| Compound | Symmetry | System | Functional | Result |
|---|---|---|---|---|
| ordered In1.5Al2.5N3P | P3m1 | - | PBEsol | density of states within about 0.4 eV of the Fermi energy 0.069 states/eV per atom |
| Zr2NiCu | P21/m | (100)-oriented surface, 9.9 Å thick layer | PBEsol | calculated Eg 0.0 eV |
| Al4B2As3Sb3 | Cm | Se-on-As substitution (next to 1 B), 11.1% Se doping | HSE06 | calculated largest Eg near the Fermi energy 0.721 eV; calculated ε(lowest unoccupied) − ε(highest occupied) 0.000 eV |
| Ta5MoPt10 | Immm | - | HSE06 | mean atomic volume 16 Å³/atom |